Calculated properties

[HSE06 hybrid DFT] diamond cubic Si in Fd-3m, interstitial Y, charge +2, spin 1/2, about C3v symmetry, nucleus: Si with 4 Si at 2.35 Å, 5.99 Å from the atom with the most spin, mean of 3 alike (remark: the isotropic part lacks core polarization): ²⁹Si Fermi contact term = -16.0 MHz, ²⁹Si dipolar hyperfine coupling T (A∥ = a_iso + 2T) = -0.62 MHz
[optB88-vdW//rev-vdW-DF2] elementary step SiH3OC(CH3)(CHC(CH3)(O))(ads) → acac(ads) + SiH3(ads) on the Ir(211) surface, acac: acetylacetonate (remark: the same calculation in rev-vdW-DF2 missed its lab check; the path may rise further; the barrier may be far too high, as the path may not begin at the reactant's lowest pose; it probably has a faster way to split; only an estimate, as no saddle converged; a reactant or product has no intact minimum; further bonds break past the saddle): TS energy vs. gas-phase reactant = -2.49 eV
[harmonic transition-state theory on rev-vdW-DF2] the reaction C2H4* → CH2CH* + H* on Al-terminated RuAl(100) (remark: this method missed its lab check on barriers): log10 of the forward rate coefficient in s⁻¹ at 200 °C = 1.8, log10 of the forward rate coefficient in s⁻¹ at 300 °C = 3.7, log10 of the forward rate coefficient in s⁻¹ at 400 °C = 5.1, log10 of the reverse reaction rate per site in s⁻¹ at unit coverages and 300 °C = 6.7, log10 of the reactive sticking coefficient at 300 °C = -4.8
[LAK on r2SCAN geometries] amorphous InGaZnO4, Zn atom (bonded to 4 O; to 5 O without the defect; 2.38 Å from the defect) at an O vacancy holding one H (charge -1; as H on metal; the missing O was bonded to 2 In and 1 Zn; nearest metals In at 2.0 Å, In at 2.1 Å, Zn at 2.4 Å, Ga at 2.8 Å and Ga at 2.9 Å) (remark: such values missed their lab check; a learned potential made the glass; metals trap two of the electrons, and in HSE06 such forms are almost never as stable as charge +1): C_Q (e²qQ/h) of ⁶⁷Zn = 36.7 MHz
[PBE0-D3(BJ)//ωB97X-D3(BJ)] gas-phase electron-impact dissociative ionization SnH2(OH) + e⁻ → SnH2⁺ (weakly bound complex) + OH + 2e⁻ (remark: not checked against measurements): thermodynamic energy threshold E_thr at 0 K = 10.47 eV
[B2GP-PLYP-D3(BJ)//ωB97X-D3(BJ)] gas-phase negative ion formation via e⁻ + FeF(CO)3 → Fe(CO)3⁻ + F (remark: not checked against measurements; a ground state's spin is unsure; spin-contaminated): thermodynamic energy threshold E_thr at 0 K = 2.42 eV
[LAK on r2SCAN geometries] amorphous multicomponent oxide with In, Ga and Zn cations in a mole ratio of 3:1:1, In atom (with a share of the trapped electrons; neighbours O at 2.17, 2.17, 2.18 and 2.40 Å; nearest metal Zn at 2.75 Å; 1.66 Å from the defect) at an O vacancy (charge 0; the missing O was bonded to 2 In and 2 Zn; nearest metals In at 1.7 Å, Zn at 2.1 Å, In at 2.2 Å, Zn at 2.6 Å and Ga at 3.2 Å) (remark: such values missed their lab check, which had only other elements; a learned potential made the glass): ¹¹⁵In nuclear quadrupole coupling constant (C_Q) = 198 MHz, quadrupole asymmetry parameter η = 0.39
[r2SCAN + T-matrix and Boltzmann transport] alpha-Ga2O3 in R-3c, B on Ga's site, neutral, B relaxed off the site, 1e20 defects/cm³ (remark: this method missed its lab check; the change in the bonds probably reaches beyond the atoms calculated): average inverse relaxation time for phonon-defect scattering at 1.5 THz = 2.5 ns⁻¹, average inverse relaxation time for phonon-defect scattering at 2 THz = 9.0 ns⁻¹, average inverse relaxation time for phonon-defect scattering at 3 THz = 92 ns⁻¹, average inverse relaxation time for phonon-defect scattering at 4 THz = 110 ns⁻¹, average inverse relaxation time for phonon-defect scattering at 6 THz = 120 ns⁻¹, average inverse relaxation time for phonon-defect scattering at 8 THz = 140 ns⁻¹
[rev-vdW-DF2//r2SCAN+rVV10] clean, 2×1-reconstructed three-layer Ge film on Si(001), reaction Si2H6(g) → SiH3* + SiH3* (dissociative adsorption; the two halves go to the two atoms of one dimer) at whichever two nearby dimer atoms give the lowest path (bare Ge and bare Ge), 2.36 nm² cell (remark: not checked against measurements): precursor-state adsorption energy before reaction (negative = bound) = -0.46 eV, E(product) − E(separated reactants) = -1.57 eV
[PBE0-D3(BJ)//ωB97X-D3(BJ)] the gas-phase dissociative ionization e⁻ + Zn(allyl)Cl → ZnCl⁺ + allyl + 2 e⁻ (remark: not checked against measurements): thermodynamic energy threshold E_thr at 0 K = 11.32 eV
[B3LYP-D4/C-PCM] second intermediate (IM2) in Si-N bond cleavage by H3PO4(aq) in silicon nitride modeled as the cluster Si(NH2)2F-NHSiH3, 3 further explicit waters, etchant at 1 mol/L, associative path; at this point: adduct: Si–N distance to the leaving group = 1.710 Å, interatomic distance between Si and O in the new bond = 1.657 Å, angle between the newly formed bond and the leaving-group bond = 121 degrees
[r2SCAN+rVV10//rev-vdW-DF2] adsorbed CH2C(O)CHC(O)CHO on Cu(111) (remark: the same calculation in rev-vdW-DF2 missed its lab check; some starts fell apart, so it may be short-lived): formation energy taking CH4(g), H2O(g) and H2(g) as reference states = 7.68 eV
[BEEF-vdW on rev-vdW-DF2 geometries] adsorbate-free anatase TiO2(101), ordered monolayer of the alcohol C4H10O (R-OH → RO* + H*, R = butyl, H* on a surface anion), 3.45 molecules per nm², 2 per cell (remark: this kind of calculation missed its lab check; such changes were mostly too negative; protons moved, so the layer isn't quite the equation's product): work function shift ΔΦ on coating (vacuum-level step, excluding band bending) = -1.72 eV
[r2SCAN + T-matrix and Boltzmann transport] bixbyite In2O3, substitutional Be impurity at the In site, C2-symmetric In site, charge -1, Be relaxed off the site, no free-carrier scattering, 1e20 defects/cm³ (remark: this method missed its lab check on dopants that give free carriers; the defect's scattering is probably a little low): 300 K lattice thermal conductivity with phonon MFPs boundary-limited to 20 nm = 3.35 W/m·K, 300 K lattice thermal conductivity with phonon MFPs boundary-limited to 100 nm = 5.41 W/m·K, 300 K lattice thermal conductivity with phonon MFPs boundary-limited to 1000 nm = 8.98 W/m·K
[transition-state theory on optB88-vdW//r2SCAN+rVV10] clean TiN (100) facet, bis(cyclopentadienyl)ruthenium adsorbed on a full inhibitor layer of ethanol (bound by EtOH → C2H5O* + ½ H2; 6.7 per nm²), 1.78 nm² cell (remark: not checked against measurements; with estimated vibrations): Arrhenius Ea for molecular desorption at 250 °C = 0.50 eV, common logarithm of k_des in s⁻¹ for the molecularly adsorbed species leaving intact at 150 °C = 10.3, common logarithm of k_des in s⁻¹ for the molecularly adsorbed species leaving intact at 250 °C = 11.5, common logarithm of k_des in s⁻¹ for the molecularly adsorbed species leaving intact at 350 °C = 12.2
[optB88-vdW//r2SCAN+rVV10] bare Ru(0001), reaction HfCp(NMe2)3 → C11H22HfN3* + H* (by C-H scission; HfCp(NMe2)3 = (cyclopentadienyl)tris(dimethylamido)hafnium) at a full inhibitor layer of HCOOH (bound by HCOOH → CHO2* + ½ H2; 7.6 per nm²), less one molecule per cell,, 1.57 nm² cell (remark: not checked against measurements; a product has no bond to the surface, and might desorb; the inhibitors move aside, over an unknown barrier): ΔEr for forming the adsorbed products from the non-interacting reactants = -0.29 eV